Computed values

At the r2SCAN level, TbAl2Si2 in P-3m1 shows an electron-phonon resistivity at 300 K of 15.0 μΩ·cm. According to r2SCAN, Nb2Te in P4/nmm has an electron-phonon resistivity at 300 K of 180.0 μΩ·cm. At the r2SCAN level, PrCu4Al8 in I4/mmm shows an electron-phonon resistivity at 300 K of 14.0 μΩ·cm. According to r2SCAN, TiW in Amm2 has an electron-phonon resistivity at 300 K of 28.0 μΩ·cm. According to r2SCAN, CaZn2AlSi in Imm2 has an electron-phonon resistivity at 300 K of 12.0 μΩ·cm. At the PBEsol + SOC level, Ca2Pt3ZnSi4 in P-4m2 shows an electron-phonon resistivity at 300 K of 26.0 μΩ·cm. At the r2SCAN level, Sr2Pd6As3 in P-62m shows an electron-phonon resistivity at 300 K of 27.0 μΩ·cm. According to r2SCAN, CaPdIn2 in Cmcm has an electron-phonon resistivity at 300 K of 16.0 μΩ·cm. According to PBEsol + SOC, C14 CeOs2 has an electron-phonon resistivity at 300 K of 110.0 μΩ·cm. According to PBEsol + SOC, Ca2PtGe3 in P6/mmm has an electron-phonon resistivity at 300 K of 45.0 μΩ·cm. At the PBEsol + SOC level, TaNi2 in I4/mmm shows an electron-phonon resistivity at 300 K of 19.0 μΩ·cm. According to PBEsol, FeRu4Al3 in P4/mmm has an electron-phonon resistivity at 300 K of 15.0 μΩ·cm. At the PBEsol + SOC level, BaZnSn in P6_3/mmc shows an electron-phonon resistivity at 300 K of 72.0 μΩ·cm. At the r2SCAN level, SrRh4As2 in P4_2/mnm shows an electron-phonon resistivity at 300 K of 26.0 μΩ·cm. At the PBEsol + SOC level, hexagonal TaSi2 shows an electron-phonon resistivity at 300 K of 33.0 μΩ·cm. In experiments on it, the resistivity is 38 μΩ cm (bulk material, depends strongly on preparation). At the r2SCAN level, FeCoAl12 in Amm2 shows an electron-phonon resistivity at 300 K of 35.0 μΩ·cm.